compound	case	method	remark	solution energy relative to a free Mn atom [eV]
Mn atom inserted into amorphous HfO2	charge +4, Fermi level at mid-gap, mean over cells' lowest sites	HSE06 on r2SCAN geometries	not checked against measurements; a learned potential made the glass; the glass settled further in some cells	-1.14